| formula | space group | method | result |
|---|---|---|---|
| Ti3P2S8 | P-3m1, #164 | r²SCAN | Curie temp. 171 K; magnetic transition temperature from mean-field theory (MFT) 322 K; Weiss temperature 322 K; magnon bandwidth 393 meV |
| Sc2SbSe | P-6m2, #187 | r²SCAN | product of resistivity and electron mean free path along the least favourable axis 24.4 ×10⁻¹⁶ Ω m² |
| LaAgZnF6 | P4_2nm, #102 | r²SCAN | hole eff. mass (ab plane) 3.8 m0 |
| Cu3Nb2O8 | P-1 | r2SCAN shifted to the HSE06 gap | refractive index in the long-wavelength limit 2.18; ε_inf 4.74; n(589 nm) 2.25; birefringence in the long-wavelength limit 0.209; birefringence Δn at 589 nm 0.239; Abbe number 20 |
| KTlNiCl6 | P-31c, #163 | r2SCAN+U+rVV10 | average spin moment per Ni atom including induced moments 2 μB |
| Sr2Sb2O2Se3 | C2/m, #12 | r²SCAN | per-atom electron population of the occupied Sb(5s) states 1.7; occupied Sb 5s band center relative to the valence band maximum -8.27 eV; per-atom electron population of the occupied Sb(5p) states 1.9; occupied Sb 5p band center relative to the valence band maximum -4.29 eV; per-atom electron population of the occupied O(2p) states 5.2; occupied O 2p band center relative to the valence band maximum -4.00 eV |
| TiSb3S8 | R-3m, #166 | r2SCAN+rVV10 | CIELAB lightness L* 56; a* value 0.00; CIE 1976 b* coordinate -4; C* 4 |
| LaYMgZn | P4mm, #99 | r²SCAN | wavelength of the reflectance dip 480 nm; dip reflectivity R_dip 55 % |
| Cs8I3Br5 | R-3m, #166 | r2SCAN+rVV10 | average partial charge on cesium by Bader partitioning 0.83 e; average partial charge on iodine by Bader partitioning -0.81 e; average partial charge on bromine by Bader partitioning -0.84 e |
| C14H8N4S6 | P-1, #2 | r²SCAN | Eg (r2SCAN, no SOC) 0.60 eV |
| Pt6B | C2/c, #15 | r²SCAN | interband imaginary permittivity ε″ at 3 eV 9.0; interband imaginary permittivity ε″ at 5 eV 7.1 |
| Ca2Pd2Ge3 | Cmcm, #63 | r²SCAN | unscreened free-electron (Drude) plasma energy 3.05 eV; minimum Drude plasma frequency over polarization directions 2.23 eV; lowest plasmon frequency 13.83 eV; αs (opaque sample) 52 %; daylight transmittance of a 10 nm film 31 %; energy width ΔE of the hyperbolic window 0.00 eV |
| kosmochlor (NaCrSi2O6) | - | r2SCAN+U | mh* along b 3.4 m0; hole effective mass at 17° from the normal to the ab plane 4.9 m0; mh at 17° to [100] 10 m0 |
| NaHg2AlF8 | C2/m, #12 | r²SCAN | hole eff. mass (c direction) 2.8 m0; mh* along b 3.3 m0 |
| K2PuBr2Cl4 | C2/m, #12 | r2SCAN+U | mean Bader basin volume V_Bader of K 23.3 Å^3; mean Bader basin volume V_Bader of Pu 18.2 Å^3; mean Bader basin volume V_Bader of Br 42.2 Å^3; mean Bader basin volume V_Bader of Cl 35.4 Å^3 |
| Ba4Sb2F | I4/mmm | r2SCAN+rVV10 | average partial charge on barium by Bader partitioning 1.21 e; average partial charge on antimony by Bader partitioning -1.97 e; average partial charge on fluorine by Bader partitioning -0.89 e |